Simulation summary

r²SCAN+rVV10 predicts that one Ne atom in amorphous HfO2 (at one cell's bottleneck, centred 1.56 Å from the nearest atom of the undisturbed glass, closest contact Ne to O 2.21 Å, at the transition state) (remark: a learned potential made the glass; bonds of the glass change; the gas only turns or shifts at the saddle) has a Bader charge on Ne of -0.05 e, a max. glass-atom displacement of 0.87 Å and a strain energy E_strain of the host glass of 1.25 eV. r²SCAN+rVV10 predicts that one Ne atom in amorphous AlN (at one cell's bottleneck, in a ring of 4 Al and 4 N atoms, centred 1.85 Å from the nearest atom of the undisturbed glass, closest contact Ne to Al 1.99 Å, at the transition state) (remark: a learned potential made the glass; bonds of the glass change) has a Bader charge on Ne of -0.13 e, a max. glass-atom displacement of 0.88 Å, a strain energy E_strain of the host glass of 0.84 eV and a locked-in strain energy following removal of the guest species of 0.05 eV. r²SCAN+rVV10 gives one Ne atom in a-BN (sp²) (most favorable site in one cell, center to nearest glass atom 2.9 Å before insertion, shortest contact after insertion 2.93 Å for Ne–B, no thermal motion) (remark: the glass is a bond-switching model; bonds of the glass change; counted from a lower form of the glass) a Bader charge on Ne of -0.03 e, a max. glass-atom displacement of 1.43 Å and a strain energy E_strain of the host glass of 0.00 eV. r²SCAN+rVV10 predicts that one Ne atom in regular-density glassy SiO2 (structure created by bond switching) (most favorable site in one cell, center to nearest glass atom 2.83 Å before insertion, shortest contact after insertion 2.85 Å for Ne–O, no thermal motion) (remark: the glass is a bond-switching model) has a Bader charge on Ne of -0.02 e, a max. glass-atom displacement of 0.03 Å and a strain energy E_strain of the host glass of 0.00 eV. r²SCAN+rVV10 predicts that one Ne atom in glassy Nb2O5 (single-cell bottleneck in a ring containing 5 niobium and 5 oxygen atoms, center-to-nearest-atom distance 2.02 Å in the pristine glass, closest approach 2.32 Å between Ne and O, evaluated at the transition state) (remark: a learned potential made the glass; the top is approximate, as no saddle converged) has a Bader charge on Ne of -0.05 e, a max. glass-atom displacement of 0.31 Å and a strain energy E_strain of the host glass of 0.28 eV. r²SCAN+rVV10 gives one Ne atom in amorphous SiO2 with one OH group to six Si (modelled as Si36O75H6) (at one cell's lowest site, centred 3.27 Å from the nearest atom of the undisturbed glass, closest contact Ne to O 3.27 Å, at rest) (remark: the glass is a bond-switching model) a Bader charge on Ne of -0.01 e, a max. glass-atom displacement of 0.02 Å and a strain energy E_strain of the host glass of 0.00 eV. r²SCAN+rVV10 gives one Ne atom in Si44N62H26 supercell representing amorphous SiN:H with 20 at% H (transition state at the bottleneck of one cell, ring of 8 Si and 8 N atoms, centered 1.87 Å from the nearest atom of the unperturbed glass, shortest contact Ne–H 2.12 Å) (remark: the glass is a bond-switching model; the barrier is only a lower bound for its path; the top is approximate, as no saddle converged) a Bader charge on Ne of -0.06 e, a max. glass-atom displacement of 0.41 Å and a strain energy E_strain of the host glass of 0.36 eV. r²SCAN+rVV10 gives one Ne atom in OSG (SiCOH) with a Si-CH2-Si to Si-O-Si ratio of 1:3 (Si32C16O48H32 cell) (at the saddle point in the ring of 8 Si, 2 C and 6 O atoms forming one cell's bottleneck, centered 2.15 Å from the closest atom of the undeformed glass, with a closest contact of 2.24 Å between Ne and H) (remark: the glass is a bond-switching model) a Bader charge on Ne of -0.03 e, a max. glass-atom displacement of 0.34 Å and a strain energy E_strain of the host glass of 0.10 eV. r²SCAN+rVV10 gives one Ne atom in low-k organosilicate glass (SiCOH) with a 1:3 CH3:Si ratio (Si30C10O55H30 supercell) (most favorable site in one cell, center to nearest glass atom 2.41 Å before insertion, shortest contact after insertion 2.53 Å for Ne–H, no thermal motion) (remark: the glass is a bond-switching model) a Bader charge on Ne of -0.02 e, a max. glass-atom displacement of 0.13 Å and a strain energy E_strain of the host glass of 0.00 eV. r²SCAN+rVV10 gives one Ne atom in glassy Si2N2O (at the saddle point of the bottleneck found in one amorphous cell, encircled by 6 Si, 5 N and 1 O atoms, centered 1.92 Å from the closest unperturbed network atom, Ne and O making the closest contact at 2.19 Å) (remark: a learned potential made the glass) a Bader charge on Ne of -0.06 e, a max. glass-atom displacement of 0.29 Å and a strain energy E_strain of the host glass of 0.33 eV. r²SCAN+rVV10 gives one Ne atom in glassy Al2O3 (most favorable site in one cell, center to nearest glass atom 2.34 Å before insertion, shortest contact after insertion 2.38 Å for Ne–Al, no thermal motion) (remark: a learned potential made the glass) a Bader charge on Ne of -0.05 e, a max. glass-atom displacement of 0.09 Å and a strain energy E_strain of the host glass of 0.07 eV. r²SCAN+rVV10 gives one Ne atom in amorphous SiOCN with 11% H (modelled as Si40O40N18C10H14) (at one cell's bottleneck, in a ring of 8 Si, 1 C, 2 N and 5 O atoms, centred 2.13 Å from the nearest atom of the undisturbed glass, closest contact Ne to H 2.23 Å, at the transition state) (remark: the glass is a bond-switching model) a Bader charge on Ne of -0.02 e, a max. glass-atom displacement of 0.12 Å and a strain energy E_strain of the host glass of 0.01 eV. r²SCAN+rVV10 gives one Ne atom in amorphous ZrO2 (at one cell's bottleneck, in a ring of 5 Zr and 5 O atoms, centred 1.61 Å from the nearest atom of the undisturbed glass, closest contact Ne to O 2.12 Å, at the transition state) (remark: a learned potential made the glass; bonds of the glass change) a Bader charge on Ne of -0.06 e, a max. glass-atom displacement of 0.81 Å and a strain energy E_strain of the host glass of 1.57 eV. r²SCAN+rVV10 predicts that one Ne atom in amorphous SiBCN containing 8 atomic percent hydrogen (modeled as Si28B24N54C8H10) (most favorable site in one cell, center to nearest glass atom 2.4 Å before insertion, shortest contact after insertion 2.42 Å for Ne–H, no thermal motion) (remark: the glass is a bond-switching model) has a Bader charge on Ne of -0.02 e, a max. glass-atom displacement of 0.03 Å and a strain energy E_strain of the host glass of 0.00 eV. r²SCAN+rVV10 gives one Ne atom in fluorosilicate glass (SiOF) with 7% F (modelled as Si36F8O68) (at one cell's lowest site, centred 2.92 Å from the nearest atom of the undisturbed glass, closest contact Ne to O 2.94 Å, at rest) (remark: the glass is a bond-switching model) a Bader charge on Ne of -0.02 e, a max. glass-atom displacement of 0.02 Å and a strain energy E_strain of the host glass of 0.00 eV. r²SCAN+rVV10 predicts that one Ne atom in hydrogenated amorphous silicon carbide (SiC:H) with 42% H (modelled as Si40C44H60) (at one cell's bottleneck, in a ring of 9 Si and 9 C atoms, centred 1.67 Å from the nearest atom of the undisturbed glass, closest contact Ne to H 2.05 Å, at the transition state) (remark: the glass is a bond-switching model) has a Bader charge on Ne of -0.06 e, a max. glass-atom displacement of 0.51 Å and a strain energy E_strain of the host glass of 0.31 eV. r²SCAN+rVV10 predicts that one Ne atom in organosilicate glass (SiCOH) in porous form (methyl:Si = 2:3, cell formula Si27C18O45H54) (at the saddle point of the hop through one cell's limiting aperture, centered 2.72 Å from the closest atom of the undeformed glass, nearest contact Ne–H 2.74 Å) (remark: the glass is a bond-switching model; the top is approximate, as no saddle converged) has a Bader charge on Ne of -0.01 e, a max. glass-atom displacement of 0.03 Å and a strain energy E_strain of the host glass of 0.00 eV. r²SCAN+rVV10 gives one Ne atom in silicon oxycarbide (amorphous, 9 at% C, 0 at% H, model formula Si42C10O64) (most favorable site in one cell, center to nearest glass atom 2.92 Å before insertion, shortest contact after insertion 2.93 Å for Ne–O, no thermal motion) (remark: the glass is a bond-switching model) a Bader charge on Ne of -0.01 e, a max. glass-atom displacement of 0.01 Å and a strain energy E_strain of the host glass of 0.00 eV.